compound	space group	case	observed	method	remark	result
face-centered cubic Ir	-	-	-	the bands' velocities (r2SCAN, with PBEsol's spin-orbit correction)	-	ħω_p (r²SCAN) 10.10 eV
K2AgAlSbAs	No. 12	-	-	r2SCAN	-	volume per atom 28 Å^3/atom
Al2O3	Cmc21	-	Al2O3 (phase not stated): electronic permittivity 3.1 (square of refractive index)	r2SCAN	-	r2SCAN-calculated ε_inf 2.44
LuTaN2	No. 194	-	-	r2SCAN	-	G 195 GPa; E 474 GPa
NbON	No. 109	-	-	SCAN	-	enthalpy of formation -1.9 eV per atom
LaZnGa2AlP4O	P63mc	-	-	PBEsol	-	volume per atom 19 Å^3/atom
Zn2SnS4	No. 82	-	-	r2SCANh	-	volume per atom 22 Å^3/atom
Mg6As3P	No. 206	-	-	HSE06	-	calculated direct band gap 2.00 eV
Li2PdSn	F-43m	-	-	Meep, on r2SCAN	-	365 nm extinction ratio as a wire-grid polarizer 6.8 dB; WGP transmission T (λ = 365 nm) 67 %
BeZrN2	No. 156	-	-	r2SCAN	-	r2SCAN-calculated ε_inf 7.37
O1-NiO2	P-3m1	-	-	strained cells' levels (r2SCAN, without spin-orbit coupling)	-	electron DP constant 2.4 eV
AgCuZn2Au2Si2Te8	No. 81	temperature: 600, bands: hse06, carriers: holes, doping: 19	-	derived from AMSET without the carriers' screening of phonons (r2SCAN's bands fitted to HSE06's, with spin-orbit coupling), and from the phonons' Boltzmann equation (r2SCAN)	-	figure of merit zT at 600 K and optimal hole doping, with κl scaled from its 300 K value 1.48
rutile MgF2	-	-	density 3.177 g/cm³ (sellaite, X-ray), cohesive energy 363.7 kcal/mol (298 K)	r2SCAN+rVV10	-	crystallographic density Dx 3.21 g/cm³; signed distance to the hull of all other phases (positive above) -3810 meV atom⁻¹; cohesive energy 5.07 eV per atom
La4As2O4S5	P1	-	-	HSE06	-	calculated direct band gap 2.09 eV
MnFeNi2B4	No. 25	-	-	r2SCAN, harmonic	-	min ω_opt(Γ) (r2SCAN, < 0 if imaginary) 164 cm-1; maximum Γ-point phonon frequency ω_max (r²SCAN, no non-analytic term correction) 786 cm-1; minimum r2SCAN phonon frequency at cell-doubling zone-boundary points (negative if imaginary) 98 cm-1; r²SCAN minimum phonon frequency (negative if imaginary, otherwise set to 0) 0 cm-1; r²SCAN maximum phonon frequency ω_max 816 cm-1; average phonon frequency (r2SCAN) 402 cm-1
GaGeAs	No. 92	-	-	r2SCANh	-	calculated direct band gap 1.48 eV; calculated electronic band gap Eg with SOC included 1.47 eV; crystallographic density Dx 5.12 g/cm³; signed distance to the hull of all other phases (positive above) 103 meV atom⁻¹
Y2Bi2O7	No. 4	-	-	AMSET without the carriers' screening of phonons (r2SCAN's bands fitted to HSE06's, with spin-orbit coupling)	-	hole mobility at 900 K (AMSET) 0.0 cm²/Vs; maximum p-type power factor at 900 K from AMSET 0.2 μW/(cm K²); Seebeck coefficient calculated with AMSET at 900 K and a hole concentration of 10¹⁹ cm⁻³ 561 μV/K; dimensionless figure of merit at 900 K, optimized over hole concentration, for an assumed phonon thermal conductivity 0.02; AMSET hole mobility along the second-best axis at 900 K 0.0 cm²/Vs; 1/τ_POP (holes, pure crystal, 900 K) 690.5 per ps
Tb12CuAl3	No. 229	-	-	r2SCAN	4f moments left out; the magnetic order is undecided	max. atomic moment 0.12 μB; saturation magnetization 0.06 T; modulus of the electron spin polarization P(EF) 5 %; ferromagnetic stabilization energy relative to the lowest competing magnetic order 0.0 meV per magnetic atom
Ti2TaSb	No. 131	-	-	r2SCAN	the magnetic order is undecided	net spin moment 0.4 Bohr magnetons per atom
YFe3RhAs12	No. 11	-	-	r2SCAN	-	phonon thermal conductivity κph in the direction where it is highest, from the Boltzmann equation with r2SCAN at room temperature 1.95 W/(m K)
Mo2Zn3Ga	No. 194	(10-10) facet, different surface termination	-	r2SCAN	-	surface energy γ 2.0 J m⁻²
Fe5Ni4Si18	I4/mmm	-	-	r2SCAN	-	bulk elastic modulus 187 GPa
ThRu2P2	No. 154	-	-	r2SCAN	-	enthalpy of formation -1.1 eV per atom
Zn4Be3Ge3O13	No. 218	-	-	r2SCAN	-	volume per atom 12 Å^3/atom